Simulation summary

## FePt2 (I4/mmm)
r2SCAN results
Fermi-level DOS including spin-orbit effects: 0.60 per eV per atom
cohesion energy calculated with SO coupling: 5.25 eV/atom

## Sc4Cu2AgZn (R-3m)
r2SCAN results
remark: metallic, and in good metals electrons carry most of the heat
Pugh's ductility index (B/G): 2.19
longitudinal sound velocity: 5.13 km s⁻¹
shear wave velocity: 2.73 km s⁻¹
average sound velocity: 3.05 km s⁻¹
characteristic Debye temperature Θ: 346 K
minimum lattice thermal conductivity: 0.85 W/(m K)

## Sc$_{2}$CSe (R$\bar{3}$m)
r2SCAN results
imaginary part of the interband dielectric function at 0.5 eV: 0.02
imaginary part of the interband dielectric function at 0.75 eV: 0.22
imaginary part of the interband dielectric function at 1 eV: 3.9
imaginary part of the interband dielectric function at 1.25 eV: 6.1
imaginary part of the interband dielectric function at 1.5 eV: 7.4
imaginary part of the interband dielectric function at 2 eV: 11

## Ni$_{2}$LaCa (Amm2)
r2SCAN results
intensity reflection coefficient at 450 nm: 52 %
intensity reflection coefficient at 550 nm: 53 %
intensity reflection coefficient at 633 nm: 53 %
intensity reflection coefficient at 650 nm: 53 %

## NbNaO$_{3}$ (Pna2$_{1}$)
r2SCAN results
E$_{form}$: -2.74 eV/atom
experiment: NbNaO3 (Pbcm): formation enthalpy -1315.9 kJ/mol (298 K)

## Hf$_{4}$AgS$_{8}$ (F$\bar{4}$3m)
r2SCAN results
number of electrons in occupied 4d states per Ag atom: 9.8
DOS-weighted average of E − E$_{F}$ over occupied Ag 4d states: -4.67 eV
number of electrons in occupied 5d states per Hf atom: 2.6
number of electrons in occupied 3p states per S atom: 4.6
DOS-weighted average of E − E$_{F}$ over occupied S 3p states: -4.36 eV

## IrMgLaO$_{6}$ (P312)
r2SCAN results
total magnetic moment per atom: 0.22 μ_B/atom

## Ca3MgAl (Cmcm)
r2SCAN results
number of electrons in occupied 3p states per Al atom: 3.6
DOS-weighted average of E − E$_{F}$ over occupied Al 3p states: -1.20 eV

## Pd$_{2}$CaGe$_{2}$ (P4/nmm)
r2SCAN results
(ρλ)_max (worst transport axis): 34.3 ×10⁻¹⁶ Ω m²

## CuFrCl$_{4}$ (C2/c)
r²SCAN+rVV10 results
atomic volume: 29.0 Å3/atom

## Ca3Pt2Zn2P4 (P-3m1)
r2SCAN results
Fermi-level DOS including spin-orbit effects: 0.24 per eV per atom
cohesion energy calculated with SO coupling: 4.06 eV/atom

## C$_{22}$H$_{24}$CuN$_{6}$O$_{10}$ (P$\bar{1}$)
r²SCAN+rVV10 results
depth of the opposite-spin VBM below the overall VBM: 0.13 eV
energy of the other spin channel's band edge above the conduction band minimum: 0.58 eV